Calculated properties

the IrOBr + O⁻ channel of DEA to gaseous IrO2Br was studied in ωB97M-V//ωB97X-D3(BJ) (remark: not checked against measurements; unsure, as CCSD(T) disagrees), where its 0 K thermochemical threshold energy equals 3.24 eV.
Within CCSD(T)//ωB97X-D3(BJ), the dissociative (e,2e) reaction of gas-phase WH6 leading to atomic H and rearranged WH5⁺ (remark: not checked against measurements) is found to have a 0 K thermochemical threshold energy of 11.30 eV.
Within ωB97M-V//ωB97X-D3(BJ), the gas-phase dissociative ionization e⁻ + GeH2Et → GeHEt + H⁺ + 2 e⁻ (remark: not checked against measurements) is found to have a 0 K thermochemical threshold energy of 15.76 eV.
Within B2GP-PLYP-D3(BJ)//ωB97X-D3(BJ), the gas-phase dissociative electron attachment e⁻ + Hf(EtCp) → Hf + EtCp⁻ (remark: not checked against measurements; spin-contaminated; an atom's spin-orbit lowering may be too small) is found to have a 0 K thermochemical threshold energy of 2.55 eV.
Within B2GP-PLYP-D3(BJ)//ωB97X-D3(BJ), the gas-phase dissociative electron attachment e⁻ + Si(O)HMe → Si(O)Me⁻ + H (remark: not checked against measurements) is found to have a 0 K thermochemical threshold energy of 1.70 eV.
electron-impact cracking of AlCl3(C2H4) gas to AlCl2(C2H4)⁺ + Cl + 2e⁻ was studied in r2SCAN-D4//ωB97X-D3(BJ) (remark: not checked against measurements), where its 0 K thermochemical threshold energy equals 11.60 eV.
Within B2GP-PLYP-D3(BJ)//ωB97X-D3(BJ), the gas-phase dissociative ionization e⁻ + InMe(dmae) → In(dmae)⁺ + CH3 + 2 e⁻ (dmae: 2-dimethylaminoethoxo) (remark: not checked against measurements) is found to have a 0 K thermochemical threshold energy of 8.25 eV.
Within B2GP-PLYP-D3(BJ)//ωB97X-D3(BJ), the gas-phase dissociative electron attachment e⁻ + PO2Cl → PO2⁻ + Cl (remark: not checked against measurements) is found to have a 0 K thermochemical threshold energy of 0.06 eV.
the electron-induced cleavage of a free Mo(CO)3(PH3) molecule into neutral Mo(CO)3, the PH3⁺ fragment ion and 2 outgoing electrons was studied in r2SCAN-D4//ωB97X-D3(BJ) (remark: not checked against measurements), where its 0 K thermochemical threshold energy equals 10.96 eV.
the gas-phase dissociative ionization e⁻ + tBuCHO → tBu⁺ + HCO + 2 e⁻ (parent molecule: 2,2-dimethylpropanal) was studied in ωB97M-V//ωB97X-D3(BJ), where its 0 K thermochemical threshold energy equals 10.01 eV.
Within CCSD(T)//ωB97X-D3(BJ), the FeCl2 + O⁻ channel of DEA to gaseous FeOCl2 (remark: not checked against measurements; some of this molecule's thresholds have a large triples correction) is found to have a 0 K thermochemical threshold energy of 1.03 eV.
the gas-phase dissociative ionization e⁻ + Ti(NEt2) → Ti⁺ + NEt2 + 2 e⁻ was studied in PBE0-D3(BJ)//ωB97X-D3(BJ) (remark: not checked against measurements; a ground state's spin is unsure), where its 0 K thermochemical threshold energy equals 9.50 eV.